{"compound": "AlMe adsorbed on bare Cu(111)", "system": "adsorbed without dissociation, 1.14/nm²", "method": "vdW-DF2", "shortest interfacial Al-Cu bond, adsorbate Al to substrate Cu [angstrom]": 2.46}
{"compound": "water-solvated [Au(C5H7O2)(H2O)] complex", "system": "linear, singlet, ligand bound by 1 C; ligand, in any protonation state: acetylacetonate", "method": "ωB97M-V/SMD//B3LYP-D4 with no outer waters", "intrinsic atomic orbital partial charge on gold [e]": 0.48, "intrinsic atomic orbital charge on the acetylacetonate ligand [e]": -0.63, "total IAO partial charge of the H₂O ligand [e]": 0.15, "intrinsic atomic orbital (IAO) charge of the most positive hydrogen [e]": 0.446}
{"compound": "the gas-phase reaction Cr(C6H6)(CO)3 → Cr(C6H6)(CO)2 + CO", "method": "r2SCAN-D4//PBE0-D3(BJ)", "remark": "this method missed its lab check; a ground state's spin is unsure", "BDE_298 [kJ/mol]": 223.2}
{"compound": "amorphous InGaZnO4 generated with a cooling rate of 270 K/ps", "system": "O atom (bonded to 1 In, 1 Ga and 2 Zn; 2.77 Å from the defect) at an O vacancy (charge 0; the missing O was bonded to 1 In and 2 Zn; nearest metals Zn at 1.4 Å, In at 1.7 Å, Zn at 1.8 Å, In at 3.2 Å and Zn at 3.5 Å)", "method": "r2SCAN meta-GGA", "remark": "such values missed their lab check; a learned potential made the glass; the structure isn't a minimum in HSE06", "nuclear quadrupole coupling constant C_Q of ¹⁷O [MHz]": 2.65, "quadrupolar asymmetry parameter ηQ": 0.85}
{"compound": "(0001) face of β-Si3N4 bearing 6.0 NH2 and 6.0 NH per 100 Å²", "system": "reaction N-SiH3* + NH2 → N-SiH2* + NH3 (hydrogen abstraction by a radical; following N-H* + SiH3(NiPr2) → N-SiH3* + HNiPr2; the grafted Si is bonded to one NH of the surface), 1.50 nm² supercell", "method": "HSE06-D3(BJ)//r2SCAN+rVV10 with a ωB97M-V cluster correction", "remark": "not checked against measurements; no other adsorption site was searched", "initial-state adsorption energy ΔE_ads (negative if energetically favourable) [eV]": -0.10}
{"compound": "dissociation of gaseous CHF2CHF⁺ into C2HF3 and H⁺", "system": "parent molecule: 1,2,2-trifluoroethyl radical", "method": "ωB97M-V//ωB97X-D3(BJ)", "remark": "not checked against measurements", "dissociation energy at 0 K [eV]": 6.10}
{"compound": "a-Al2O3 (7.2 OH/nm²)", "system": "reaction Ru(tmm)(CO)3 → Ru(tmm)(CO)2* + CO (Ru(tmm)(CO)3 = tricarbonyl(trimethylenemethane)ruthenium) at a full inhibitor layer of acetylacetone (enol) (bound by Hacac + OH* → C5H7O2* + H2O; 3.6 per nm²), less one molecule per cell,, 1.11 nm² supercell", "method": "HSE06-D3(BJ)//r2SCAN+rVV10", "remark": "not checked against measurements; one patch of a glass that a learned potential made; the slab has a lower form", "final-state energy with products adsorbed, relative to reactants at infinite separation [eV]": 1.56, "reaction energy to the fully separated products, referenced to the separated reactants [eV]": 1.60}
{"compound": "a-SiO2 with 2.1 OSiMe3/nm² and 2.1 OH/nm²", "system": "etch step (*O)3Si(OH) + H2O(g) → (*O)2Si(OH)2 + *OH (H2O breaking the Si-O back bond), at the Si atom initially coordinated to four O atoms at 1.60, 1.61, 1.62 and 1.65 Å, breaking the 1.65 Å bond, 1.45 nm² supercell", "method": "r2SCAN+rVV10", "remark": "one patch of a glass that a learned potential made; one site of one small amorphous model", "E_HOMO (slab, before reaction, vs. vacuum) [eV]": -7.00, "energy of the lowest unoccupied state of the initial slab, referenced to vacuum [eV]": -1.40, "change in the slab's outward dipole per simulation cell on going from the unreacted surface to the saddle point [e Å]": 0.68}
{"compound": "4H-carborundum", "space_group": "P63mc, No. 186", "system": "interstitial O next to interstitial C, 4H polytype, charge 0, C1 symmetry, local vibrational mode: the 5th highest of 6, mostly of atoms other than the defect's C and O, in a phonon gap", "method": "r2SCAN meta-GGA", "remark": "its lab check passed, but had no case like this", "harmonic isotope shift ν(¹³C) − ν(¹²C) for substitution of the defect C atom [1/cm]": -1.7}
{"compound": "zinc monoxide", "system": "substitutional C on the O site, charge 0, spin 1, about C1 symmetry, nucleus: Zn with 3 O at 1.96 to 1.98 Å and 1 C at 2.05 Å, 2.05 Å from the atom with the most spin", "method": "DD-PBE0 on HSE06 geometries", "quadrupole coupling constant of ⁶⁷Zn [MHz]": -9.37, "∫(ρ↑ − ρ↓) dV over the atom's Voronoi cell [electrons]": 0.096}
{"compound": "antipolar Pbca-ZrO2 with 12.5% of the host cations replaced by ytterbium and 3.12% of the oxygen sites left vacant to compensate", "system": "fully relaxed Zr28Yb4O62 supercell, one special quasi-random structure", "method": "DFT-LDA", "remark": "not checked against measurements", "shortest pseudocubic lattice parameter [angstrom]": 5.037, "length of the middle pseudocubic axis [angstrom]": 5.074, "length of the longest pseudocubic cell edge [angstrom]": 5.199}
{"compound": "tetragonal (P42/nmc) ZrO2:Ba with Ba at a cation-site fraction of 9.38% and compensating V_O at an O-site fraction of 4.69%", "system": "fully relaxed Zr29Ba3O61 supercell, one special quasi-random structure", "method": "r2SCAN+rVV10", "remark": "the tetragonal cell is distorted, and is tetragonal only on average", "mean Bader charge on Ba atoms [e]": 1.54, "mean Bader charge on Zr atoms [e]": 2.68, "mean Bader charge on O atoms [e]": -1.35}